Simulation summary

alpha-AlNaO$_{2}$ in R$\bar{3}$m, (0001) plane strained biaxially by +2.4% by PET-OMat-S (machine-learned potential) → strain energy E$_{s}$ 12.93 meV per atom, mean in-plane normal stress in the tension-positive convention 8.438 GPa
Li$_{8}$GeO$_{6}$ in R$\bar{3}$, (0001)-plane biaxial strain: +1.6%, cell clamped out of plane by PET-OMat-S+D3(BJ) (machine-learned potential) → strain energy E$_{s}$ 3.345 meV per atom, mean in-plane normal stress in the tension-positive convention 4.064 GPa
ordered Hf$_{0.8}$Zr$_{0.2}$C in R$\bar{3}$m, (0001) plane strained biaxially by +1% by PET-OMat-S (machine-learned potential) → strain energy E$_{s}$ 3.716 meV per atom, mean in-plane normal stress in the tension-positive convention 4.705 GPa
WMoTe4 in P-6m2, -0.5% biaxial strain in the (0001) plane by rev-vdW-DF2 → strain energy E$_{s}$ 0.615 meV per atom, mean in-plane normal stress in the tension-positive convention -0.747 GPa
YSc$_{2}$InN$_{4}$ (yttrium scandium indium nitride) in I4/mmm, -4.5% axial strain along [110] at fixed cross-section by PET-MAD-S 1.6 (machine-learned potential) → strain energy E$_{s}$ 29.73 meV per atom, tension-positive uniaxial stress -17.62 GPa
Pt$_{2}$NCl in P$\bar{4}$m2, (001) plane strained biaxially by -1.6% by PET-OMat-S (machine-learned potential) → strain energy E$_{s}$ 3.439 meV per atom, mean in-plane normal stress in the tension-positive convention -2.259 GPa
InCuGa2O4 in P-6m2, +2.25% shear strain between [0001] and [11-20] by PBE+U → strain energy E$_{s}$ 0.506 meV per atom, shear stress component 0.565 GPa
ordered SrHf$_{0.5}$Ti$_{0.5}$O$_{3}$ in Amm2, (001) plane strained biaxially by -0.8% by MACE-MPA-0+D3(BJ) (machine-learned potential) → strain energy E$_{s}$ 1.716 meV per atom, mean in-plane normal stress in the tension-positive convention -2.650 GPa
Ga$_{2}$Ca$_{3}$O$_{5}$Cl$_{2}$ in I4/mmm, +2% axial strain along [110] at fixed cross-section by SevenNet-0+D3(BJ) (machine-learned potential) → strain energy E$_{s}$ 3.705 meV per atom, tension-positive uniaxial stress 4.173 GPa
zinc-blende ZnS, uniaxially strained by +1% along [110] by PBE+D3(BJ) → strain energy E$_{s}$ 0.526 meV per atom, tension-positive uniaxial stress 0.904 GPa
ordered Ba$_{3}$Si$_{0.5}$Ge$_{0.5}$O$_{5}$ in I$\bar{4}$2m, (110)-plane biaxial strain: +1%, cell clamped out of plane by DFT-PBEsol → strain energy E$_{s}$ 1.741 meV per atom, mean in-plane normal stress in the tension-positive convention 1.845 GPa
t-ZrO$_{2}$, uniaxially strained by -0.8% along [100] by DFT-PBEsol → strain energy E$_{s}$ 0.584 meV per atom, tension-positive uniaxial stress -1.918 GPa
LaSb$_{2}$ (lanthanum antimonide) in Cmce, (001) plane strained biaxially by +1.2% by PET-OMat-S (machine-learned potential) → strain energy E$_{s}$ 3.048 meV per atom, mean in-plane normal stress in the tension-positive convention 1.290 GPa
tetrataenite (FeNi), (110) plane strained biaxially by +3% by MEAM (force field) → strain energy E$_{s}$ 12.46 meV per atom, mean in-plane normal stress in the tension-positive convention 5.588 GPa
Ga5Al3N8 in Cm, +0.75% uniaxial strain along [001] by SevenNet-l3i5 (machine-learned potential) → strain energy E$_{s}$ 0.522 meV per atom, tension-positive uniaxial stress 1.982 GPa
Sb2Se2Te in R-3m, +2% biaxial strain in the (0001) plane by PBE+D3(BJ) → strain energy E$_{s}$ 5.383 meV per atom, mean in-plane normal stress in the tension-positive convention 1.531 GPa
ordered Ga$_{0.5}$In$_{0.5}$P$_{0.5}$Sb$_{0.5}$ in R3m, +1.6% axial strain along [0001] at fixed cross-section by revPBE+D3 → strain energy E$_{s}$ 2.402 meV per atom, tension-positive uniaxial stress 1.779 GPa
ordered W$_{0.5}$Mo$_{0.5}$S$_{0.25}$Se$_{1.75}$ in P3m1, (0001) plane strained biaxially by -1.5% by PET-MAD-S 1.6+D3(BJ) (machine-learned potential) → strain energy E$_{s}$ 6.424 meV per atom, mean in-plane normal stress in the tension-positive convention -3.444 GPa
ordered SrZr$_{0.5}$Ti$_{0.5}$O$_{3}$ in Fm$\bar{3}$m, uniaxially strained by -2% along [001] by DFT-r2SCAN → strain energy E$_{s}$ 5.548 meV per atom, tension-positive uniaxial stress -6.773 GPa
Ti$_{2}$Si$_{3}$C$_{5}$ in P3m1, uniaxially strained by -1% along [0001] by DFT-PBE (remark: doubtful: it includes the strain energy of another functional's geometry) → strain energy E$_{s}$ 2.807 meV per atom
ordered Sn$_{0.5}$Ge$_{0.3}$Si$_{0.2}$ in Cm, (001) plane strained biaxially by +0.5% by GFN1-xTB (tight binding) → strain energy E$_{s}$ 0.404 meV per atom, mean in-plane normal stress in the tension-positive convention 0.464 GPa
ordered Ge$_{0.3125}$Si$_{0.6875}$ in Pm, (010) plane strained biaxially by -1% by GFN1-xTB (tight binding) → strain energy E$_{s}$ 2.297 meV per atom, mean in-plane normal stress in the tension-positive convention -1.619 GPa
In2Ga3AlN6 in P3m1, -1.6% biaxial strain in the (11-20) plane by PET-MAD-S 1.6 (machine-learned potential) → strain energy E$_{s}$ 6.762 meV per atom, mean in-plane normal stress in the tension-positive convention -5.390 GPa
brownmillerite-type In$_{2}$Sr$_{2}$O$_{5}$, uniaxially strained by -1% along [001] by DFT-PBE → strain energy E$_{s}$ 0.658 meV per atom, tension-positive uniaxial stress -1.221 GPa
alpha-FeSO4 in Cmcm, -1.2% uniaxial strain along [100] by MACE-MPA-0 (machine-learned potential) → strain energy E$_{s}$ 0.487 meV per atom, tension-positive uniaxial stress -1.046 GPa
Ba$_{2}$SrTi$_{3}$O$_{9}$ (barium strontium titanium oxide) in Amm2, uniaxially strained by -2.25% along [100] by rigid-ion Morse (force field) (remark: doubtful) → strain energy E$_{s}$ 3.050 meV per atom, tension-positive uniaxial stress -3.534 GPa
ordered In$_{0.5}$Ga$_{0.25}$Al$_{0.25}$Sb in P$\bar{4}$m2, uniaxially strained by +3% along [001] by MACE-MPA-0 (machine-learned potential) → strain energy E$_{s}$ 3.278 meV per atom, tension-positive uniaxial stress 1.105 GPa
Ga$_{2}$AlP$_{3}$ (gallium aluminum phosphide) in P3m1, +2% axial strain along [0001] at fixed cross-section by PET-OMAD-S (machine-learned potential) → strain energy E$_{s}$ 3.803 meV per atom, tension-positive uniaxial stress 3.007 GPa
ordered InP$_{0.6}$As$_{0.4}$ in Cm, uniaxially strained by -2.4% along [010] by DFT-r2SCAN → strain energy E$_{s}$ 4.379 meV per atom, tension-positive uniaxial stress -2.191 GPa
In$_{2}$AuGaP$_{4}$ (indium gold gallium phosphide) in Pmm2, (100)-plane biaxial strain: +2.4%, cell clamped out of plane by PET-MAD-S 1.6 (machine-learned potential) → strain energy E$_{s}$ 13.35 meV per atom, mean in-plane normal stress in the tension-positive convention 3.642 GPa
double perovskite WMgSr$_{2}$O$_{6}$ in I4/m, +1% axial strain along [001] at fixed cross-section by SevenNet-l3i5 (machine-learned potential) → strain energy E$_{s}$ 0.829 meV per atom, tension-positive uniaxial stress 2.015 GPa
RuOS in Pmn2$_{1}$, (001) plane strained biaxially by +1.6% by DFT-PBEsol → strain energy E$_{s}$ 7.049 meV per atom, mean in-plane normal stress in the tension-positive convention 5.978 GPa